BN in F-43m, Cu on B's site, charge -1, spin 1/2, about Cs symmetry, nucleus: Cu with 4 N at 1.81 to 1.82 Å, part of the defect and with the most spin | HSE06 (remark: not checked against measurements) | nuclear quadrupole coupling constant e²qQ/h of ⁶³Cu 77.1 MHz | EFG asymmetry (Vxx − Vyy)/Vzz 0.05